{"formula": "reaction iPr-amd* → CH3CH(CH3)NC(CH3)NC(CH3)CH3* + H* on Al-terminated NiAl(100)", "case": "iPr-amd: N,N'-diisopropylacetamidinate", "xc": "harmonic transition-state theory on optB88-vdW//rev-vdW-DF2", "remark": "the same calculation in rev-vdW-DF2 missed its lab check on barriers", "log10 of the forward rate constant in s⁻¹ (200 °C)": 6.8, "log10 of the forward rate constant in s⁻¹ (300 °C)": 7.7, "log10 of the forward rate constant in s⁻¹ (400 °C)": 8.3, "log10 of the backward rate constant in s⁻¹ (300 °C, per site at unit coverages)": 4.8}
{"formula": "amorphous In-Ga-Zn oxide (In:Ga:Zn = 10:1:1)", "case": "12 O atoms (those within 4 Å of the defect) at an O vacancy (charge +2; the missing O was bonded to 3 In and 1 Ga; nearest metals Ga at 2.0 Å, In at 2.3 Å, In at 2.4 Å, In at 2.9 Å and In at 3.5 Å)", "xc": "r2SCAN", "remark": "not checked against measurements; a learned potential made the glass; includes a lasting rearrangement of the glass; without the cell's charged background, about 0.2 eV higher per unit of positive charge", "mean initial-state O 1s binding-energy shift (relative to the same atoms without the defect) [eV]": -0.05}
{"formula": "oxygen vacancy close to the interface between amorphous SiO₂ and (010) β-Ga₂O₃", "case": "5.8 Å into the amorphous SiO2 from interface 1, at a site bonded to 2 Si, Fermi level at the VBM of β-Ga2O3, against O2 molecules", "xc": "HISS", "remark": "one site in one model; includes a wider rearrangement of the stack; not converged with the cell's size; not checked against measurements", "formation energy (charge +2) [eV]": -0.22}
{"formula": "otherwise H-covered Si(001)-2×1 with rebonded SB steps", "case": "reaction SiH3Cl(g) → SiH2Cl* + H* (dissociative adsorption) at the two atoms of the upper terrace's last dimer (bare Si and bare Si), 4.73 nm² cell", "xc": "transition-state theory on HSE06-D3(BJ)//r²SCAN+rVV10 with a CCSD(T) cluster correction", "remark": "r2SCAN+rVV10 missed its lab check on barriers", "log10 of the rate of crossing the barrier in s⁻¹ (from the gas at 1 Torr, per free site, 400 °C)": 0.0, "log10 of the rate of crossing the barrier in s⁻¹ (from the gas at 1 Torr, per free site, 600 °C)": 0.4, "log10 of the rate of crossing the barrier in s⁻¹ (from the gas at 1 Torr, per free site, 800 °C)": 0.8, "log10 of the rate of crossing the barrier in s⁻¹ (from the gas at 1 Torr, per free site, 1000 °C)": 1.0, "log10 of the rate constant of crossing the barrier in s⁻¹ (from the adsorbed state, 400 °C)": 7.1, "log10 of the rate constant of crossing the barrier in s⁻¹ (from the adsorbed state, 600 °C)": 8.0}
{"formula": "first transition state in the aqueous cleavage of the Si-O bond of SiF-O at a corner of the cage Si4O6, whose other corners bear H (a cluster model of SiO2) by water (helped by H3PO4)", "case": "3 further explicit waters, etchant at 1 mol/L, associative path; at this point: Si-O forms", "xc": "B3LYP-D4/C-PCM", "Si-O distance (bond to the leaving group) [Å]": 1.645, "magnitude of the imaginary frequency [cm-1]": 79, "Si-O distance (forming bond) [Å]": 2.529, "angle between the forming bond and the bond to the leaving group [degrees]": 80}
{"formula": "clean (101) facet of anatase TiO₂", "case": "reaction SiH3* → SiH2* + H* (further dissociation; following SiH3(NiPr2) → SiH3* + NiPr2*; the grafted Si is bonded to one O of the surface), 1.16 nm² surface cell", "xc": "r²SCAN+rVV10", "Bader charge of the reacting O atom at the transition state [e]": -1.51, "Bader charge of the reacting Ti atom at the transition state [e]": 2.25, "Bader charge of the reacting Si atom at the transition state [e]": 3.05, "Bader charge of the reacting H atom at the transition state [e]": -0.48}
{"formula": "c-boron nitride", "case": "defect pair of a S-on-N substitution and a missing B atom (S_N–V_B), charge -2, atom: B with 3 N at 1.55 to 1.56 Å and 1 S at 1.79 Å, 1.8 Å from the defect", "xc": "PBEsol ΔSCF on r²SCAN geometries", "remark": "such values missed their lab check, which had only other elements", "core-level B 1s binding-energy shift (relative to the perfect crystal) [eV]": -1.82}
{"formula": "rock-salt ZnO with 2.08% Sn substitution and 2.08% compensating cation vacancies (both per cation site)", "case": "stress-free, Zn₄₆SnO₄₈ SQS supercell, one configuration", "xc": "HSE06 on r²SCAN+rVV10 geometries", "remark": "the same calculation in r2SCAN+rVV10 missed its lab check", "energy relative to the wurtzite phase [meV per formula unit]": 217.6}
{"formula": "clean β-Si₃N₄(101̄0) surface", "case": "surface Si atom (bonded to 3 N, and to C of the adsorbate; 0.5 Å above the adsorbate-free surface's top heavy atom; one of 2 alike) beside reacted AlMe3 (split into CH3Al (on N) and 2 × CH3 (on Si)), surface concentration Γ = 0.76 nm⁻²", "xc": "r²SCAN+rVV10", "remark": "other products may be lower", "shortest bond length Si-N [Å]": 1.72, "longest bond length Si-N [Å]": 1.79, "bond length Si-C (to the adsorbate) [Å]": 1.84}
{"formula": "amorphous Ga-Zn-O with Ga:Zn = 5:1", "case": "O atom (bonded to 2 Ga and 1 Zn; 3.21 Å from the defect) at interstitial H (charge -1; as H on metal; nearest metals Ga at 1.7 Å, Ga at 1.8 Å, Ga at 2.8 Å, Ga at 3.0 Å and Ga at 3.6 Å)", "xc": "HSE06 on r²SCAN geometries", "remark": "such values missed their lab check; a learned potential made the glass; usually not the lowest form at this charge; includes a lasting rearrangement of the glass", "quadrupole coupling C_Q of ¹⁷O [MHz]": 6.43}
{"formula": "Ta₁ on H-passivated diamond(111) (one H per top C atom)", "xc": "transition-state theory on rev-vdW-DF2", "remark": "the same calculation in r2SCAN+rVV10 missed its lab check on barriers; the prefactor is assumed, and may be tenfold off; only a scale, as the barrier is under 3 kT", "rate per path of hopping in the easiest direction (25 °C) [s⁻¹]": 2.2e+12, "rate per path of hopping in the easiest direction (100 °C) [s⁻¹]": 3.4e+12, "rate per path of hopping in the easiest direction (250 °C) [s⁻¹]": 6e+12, "rate per path of hopping in the easiest direction (400 °C) [s⁻¹]": 8.8e+12}
{"formula": "Ge₄SeS₃", "sg": "P1̄", "case": "F-on-S substitution (F_S), chemically ordered alloy, 2i position bonded to 3 germanium atoms at 2.44 Å on average, referenced to the pure elemental phases", "xc": "r²SCAN+rVV10 with HSE06 band edges", "remark": "not checked against measurements", "formation energy with Fermi level in mid gap [eV]": -1.31, "most stable charge with Fermi level in mid gap [e]": 1}
{"formula": "amorphous Al2O3 with 7.2 F per nm²", "case": "O atom (bonded to C and Al, and to Al of the surface) of intact adsorbed AlMe2(OiPr), coverage 0.90 per nm²", "xc": "r²SCAN ΔSCF on r²SCAN+rVV10 geometries", "remark": "its lab check passed, but had no case like this; one small patch, and a learned potential made the glass; the surface is metastable, as it has a lower form; a bond of the surface opens", "core-level O 1s binding energy (from the vacuum level of the adsorbate-free surface, calibrated to one measured line) [eV]": 538.42, "core-level O 1s binding-energy shift (relative to the substrate's own line) [eV]": 0.70, "initial-state part of the O 1s shift (relative to the substrate's own line) [eV]": 0.37, "final-state (screening) part of the O 1s shift (relative to the substrate's own line) [eV]": 0.33}
{"formula": "Mo3Al", "sg": "Pm-3n", "case": "Ge migration by the vacancy mechanism, starting from Ge on Mo's site and a vacancy of Mo, whose lowest pair has Ge moved to Al's site", "xc": "RPBE on r²SCAN geometries", "remark": "not checked against measurements; the host rearranges differently round the pair and the lone vacancy", "solute-vacancy binding energy (positive if they attract) [eV]": 1.34}
{"formula": "amorphous SiO₂ at a free-OH density of 1.4 nm⁻²", "case": "reaction Si* + 4 HCOOH(g) → Si vacancy holding 4 H + Si(HCOO)4(g) at a top Si atom (originally bonded to 4 O), 1.45 nm² surface cell", "xc": "r²SCAN+rVV10", "remark": "this method missed its lab check on which materials etch; a state may be metastable; another Si also takes a fifth neighbour, which the equation doesn't show; one patch of a glass that a learned potential made; the site is in a strained three-membered ring; the surface is metastable, as it has a lower form", "overall reaction energy per atom removed [eV]": -1.62}
{"formula": "o-hafnium dioxide", "sg": "Pca2₁", "case": "defect pair of a La-on-Hf substitution and H in an interstitial position (La_Hf–Hᵢ), charge 0, C1 symmetry, atom: the defect's H, with 1 O, 2 Hf and 1 La as neighbours", "xc": "r2SCAN", "distance H···O (to the nearest acceptor that the O-H faces) [Å]": 1.91, "distance O···O (to the nearest acceptor that the O-H faces) [Å]": 2.62, "angle O-H···O (to the nearest acceptor that the O-H faces) [degrees]": 127}
{"formula": "Mo(CO)₆* → Mo(CO)₅* + CO* on tetragonal MoSi₂(112) (Si-terminated) with 4.8 CH₃/nm² preadsorbed", "case": "surface cell area 1.65 nm²", "xc": "optB88-vdW//rev-vdW-DF2", "remark": "the same calculation in rev-vdW-DF2 missed its lab check on clean surfaces' barriers; the surface itself rearranges; the layer rearranges into a higher form than its reference, and a lower one may exist", "activation barrier from the adsorbed reactant [eV]": 2.58, "energy of the transition state relative to the gas-phase reactant [eV]": 2.10}
{"formula": "2H-WSe2 (P63/mmc) with O on 6.25% of the Se sites (2.0×10²¹ cm⁻³)", "case": "bulk layered crystal, periodic array of neutral dopants, at the undoped r2SCAN+rVV10 lattice, no spin-orbit coupling", "xc": "LAK on r²SCAN+rVV10 geometries", "remark": "not checked against measurements", "dopant scattering potential for electrons (rms matrix element times cell volume, between states 1.10 Å⁻¹ apart and 0.03 eV from the band edge) [eV Å³]": 25}
{"formula": "reactant complex of the gas-phase protolysis MoCp2Cl2 + CH3OH → Mo(CH3O)Cp2Cl + HCl", "case": "2S+1 = 1", "xc": "PBE0-D3(BJ)//ωB97X-D3(BJ)", "remark": "not checked against measurements", "enthalpy at 298 K relative to the separated reactants [kJ/mol]": -40.5}
{"formula": "the aqueous equilibrium [NbO(C3H2O4)(OH)(H2O)2] + C3H4O4 ⇌ [NbO(C3H2O4)(C3H3O4)(H2O)2] + H2O", "case": "ligand, in any protonation state: malonate", "xc": "LC-ωPBE-D3(BJ)/SMD//B3LYP-D4 with no outer waters", "remark": "not checked against measurements, and ωB97M-V/SMD's mean absolute error on binding constants is 9.3 log units", "log10 of the equilibrium constant at 25 °C": 0.6}
{"formula": "F on O's site in amorphous Ga-Zn oxide (Ga:Zn = 2:1)", "case": "mean over 7 sites with 2 Ga around the defect's anion, Fermi level at the conduction band minimum, against ½F2 and ½O2", "xc": "HSE06", "remark": "a learned potential made the glass; not checked against measurements", "formation energy (charge +1) [eV]": 0.07}
{"formula": "amorphous Ga-Zn-O with Ga:Zn = 1:2", "case": "Ga atom (bonded to 4 O; 3.80 Å from the defect) (the lower in coupling of 2 such) at an O vacancy with one H 3.9 Å away (charge -1; as H on metal; the missing O was bonded to 4 Zn; the metals nearest to the vacant site are Zn at 1.6 Å, Zn at 1.8 Å, Zn at 1.9 Å, Zn at 2.1 Å and Zn at 2.9 Å)", "xc": "LAK on r²SCAN geometries", "remark": "such values missed their lab check; a learned potential made the glass; it may ionize in a larger cell; metals trap two of the electrons, and in HSE06 such forms are almost never as stable as charge +1", "quadrupole coupling C_Q of ⁷¹Ga [MHz]": -11.2}
{"formula": "2H-WS₂ (P63/mmc) containing 2.3×10²¹ cm⁻³ substitutional F_S defects (6.25% of S sites)", "case": "bulk layered, fixed cell of the undoped crystal (r2SCAN+rVV10), periodic neutral dopants, mirror-only m site, SOC excluded", "xc": "LAK on r²SCAN+rVV10 geometries", "remark": "not checked against measurements; another form is close in energy, and other methods may prefer it", "shift on doping of the lowest level into which the conduction band edge splits (majority spin) [eV]": -0.177, "spectral weight of the lowest level into which the conduction band edge splits (majority spin) [%]": 32, "shift on doping of the second-lowest level into which the conduction band edge splits (majority spin) [eV]": -0.024, "spectral weight of the second-lowest level into which the conduction band edge splits (majority spin) [%]": 13, "shift on doping of the third-lowest level into which the conduction band edge splits (majority spin) [eV]": 0.122, "spectral weight of the third-lowest level into which the conduction band edge splits (majority spin) [%]": 18}
{"formula": "bixbyite In2O3", "sg": "Ia-3", "case": "C on O's site next to interstitial H, net spin 1 μB at charge +2 and 0 μB at charge +1", "xc": "DD-r²SCAN", "remark": "it has rearranged away from the named sites; one charge is never the lowest (negative U); a lower electronic state was found; the host also self-traps holes; such values missed their lab check", "vertical emission energy if radiative (hole capture at charge +1) [eV]": 1.62}